Compound & Space group & Functional & Result \\
\hline
triclinic FeP2O7 & P-1, #2 & HSE & theoretical E_g^dir 1.98 eV \\
triclinic C16H15N3O5 & P-1, #2 & HSE & theoretical E_g^dir 2.68 eV; bandgap calculated with spin–orbit coupling (SOC) 2.61 eV \\
triclinic Gd2CoPo2O6(SO4)2 & P-1, #2 & r2SCAN+U & theoretical E_g^dir 3.60 eV; bandgap calculated with spin–orbit coupling (SOC) 2.99 eV \\
tetragonal Np2Zr2O5Se2 & I4/mmm, #139 & HSE & theoretical E_g^dir 1.56 eV \\